Simulation summary

Q: What does r2SCAN+rVV10 give for rock-salt BiLa?
A: The total magnetic moment per atom is 0.00 Bohr magnetons per atom.